With rev-vdW-DF2//r2SCAN+rVV10, we obtain for the etch step (*O)2ZrF2 + HCl(g) → (*O)ZrClF2···*OH (HCl adding across the Zr-O back bond; once the site has reacted with 1 HF; Zr in place of the reacting Si atom; the site also has a dative bond to *OH) on (101)-oriented α-cristobalite SiO2 with 4.9 single surface silanol groups per square nanometer (lateral cell size: 1.63 nm²) (remark: not checked against measurements) an energy of adsorption before reaction (negative = favourable) of -0.39 eV, a product energy minus the sum of the isolated reactant energies of -0.45 eV and an E(product) − E(separated reactants) at the best site found of -0.59 eV. Calculations on the reaction SiH4(g) → SiH3* + H* (dissociative adsorption; SiH3 goes to the Si atom and H to the Ge atom) at the two atoms of one dimer (bare Si and bare Ge) on clean Si0.5Ge0.5(001)-(2×1) strained to Si (−2.0%) (2.36 nm² simulation cell) with HSE06-D3(BJ)//r2SCAN+rVV10 (remark: not checked against measurements; one random arrangement of the alloy) yield a ΔE_ads before reaction (negative if bound) of -0.48 eV and a reaction energy with the separated reactants as the zero of energy, to the product of -1.95 eV. Calculations on the etch step (*Ge)(*Si)SiF2 + F2(g) → (*Si)SiF3 + *GeF (F2 breaking the Si-Ge back bond; once the site has reacted with 1 F2; Ge in place of one of the site's Si neighbours) on dimer-reconstructed Si(100)-(2×1) surface with each dimer atom capped by one F (in-plane supercell area: 1.18 nm2) with r2SCAN+rVV10 (remark: not checked against measurements) yield an adsorption energy of the reactant in the initial state, negative when bound of -0.19 eV and a best-site reaction energy, ΔE_r, with the separated reactants as the zero of energy of -7.27 eV.